Computed values

reaction Ru(PhEt)(chd)* → Ru(PhEt)* + chd* on Ru(0001) precovered with 5.0 O per nm², 1.59 nm² cell, PhEt: ethylbenzene, chd: 1,3-cyclohexadiene
functional: rev-vdW-DF2
remark: DFT didn't follow the whole path
Ru-C bond length in the transition state (breaking bond): 3.48 Å
magnitude of the imaginary vibrational wavenumber at the saddle point, slab kept rigid: 194 1/cm
Bader charge on the adsorbate in the transition state (net): -0.03 e
zero-point vibrational energy correction to the forward reaction barrier: -0.14 eV